First-principles data

| crystal | symmetry | theory | remark | result |
|---|---|---|---|---|
| tetragonal Cu<sub>6</sub>RhNi | P4/mmm | r²SCAN | - | Ni 3d partial density of states at the Fermi level per eV per Ni atom 1.16; Rh 4d partial density of states at the Fermi level per eV per Rh atom 1.38; Cu 3d partial density of states at the Fermi level per eV per Cu atom 0.28 |
| LaAuBi2 | P4/nmm | r2SCAN+rVV10 | - | width of the energy range where the principal components of Re ε differ in sign 0.00 eV; mean imaginary part of the interband dielectric function from 800 to 2500 nm 28 |
| rhombohedral InY<sub>2</sub>As | R-3m | r2SCAN+rVV10 | - | NN Y–As separation 2.84 angstrom; NN Y–In separation 3.23 angstrom |
| rhombohedral In<sub>4</sub>Rh<sub>3</sub> | R-3m | r²SCAN | metallic, and in good metals electrons carry most of the heat | electronic thermal conductivity at 300 K from the Wiedemann–Franz law (PBEsol) 63 W m⁻¹ K⁻¹; bulk modulus divided by modulus of rigidity 2.52; longitudinal acoustic velocity 4.61 km/s; transverse sound velocity 2.34 km/s; mean sound velocity v<sub>m</sub> 2.63 km/s; Debye temperature 297 K; minimum lattice thermal conductivity 0.74 W m⁻¹ K⁻¹ |
| triclinic Pd<sub>2</sub>Mn<sub>2</sub>Li<sub>8</sub>O<sub>11</sub> | P1 | r2SCAN+U | - | avg. Bader charge (Li) 0.90 e; avg. Bader charge (Mn) 1.91 e; avg. Bader charge (Pd) 1.12 e; avg. Bader charge (O) -1.21 e |
| orthorhombic AgCaSrSi<sub>3</sub> | Fmmm | r²SCAN | - | optical absorption per unit volume of a small spherical particle in water between 400 and 700 nm 10 μm²/μm³; optical absorption per unit volume of a small spherical particle in water between 700 and 1350 nm 5.7 μm²/μm³ |
| Ti2NiB2 | P4/mbm | r²SCAN | - | N(E<sub>F</sub>) 0.55 per eV per atom |
| orthorhombic ordered Hf<sub>0.5</sub>Zr<sub>0.5</sub>Si<sub>2</sub> | Amm2 | r²SCAN | - | bare conduction-electron plasma energy E<sub>p</sub> 3.81 eV; lowest principal unscreened plasma frequency 2.64 eV; energy of the lowest plasmon mode 18.57 eV; solar energy absorption of an opaque layer 46 %; daylight transmittance of a 10 nm film 18 %; width of the energy range where the principal components of Re ε differ in sign 0.00 eV |
| rhombohedral ZrHTeCl | R3m | r2SCAN+rVV10 | - | m<sub>e</sub>* (∥ ab) 1.1 m0; c-axis electron effective mass 0.75 m0 |
| orthorhombic GaZnCu<sub>2</sub>Ca | Imm2 | r²SCAN | - | modulus of elasticity in shear 16.3 GPa; Young modulus 45.7 GPa; Poisson's coefficient ν 0.40; volumetric mass density 5.74 g/cm³; K 74.9 GPa; universal anisotropy index A^U 3.5 |
| tetragonal InAuBa<sub>2</sub> | P4/mmm | r²SCAN | - | avg. Bader charge (Ba) 1.16 e; avg. Bader charge (Au) -1.23 e; avg. Bader charge (In) -1.10 e |
| tetragonal AgMg<sub>4</sub>Y<sub>3</sub> | P4/mmm | r²SCAN | - | bare conduction-electron plasma energy E<sub>p</sub> 3.13 eV; lowest principal unscreened plasma frequency 2.91 eV; energy of the lowest plasmon mode 11.33 eV; −Re(ε)/Im(ε) at a wavelength of 633 nm 0.53; solar energy absorption of an opaque layer 37 %; daylight transmittance of a 10 nm film 31 % |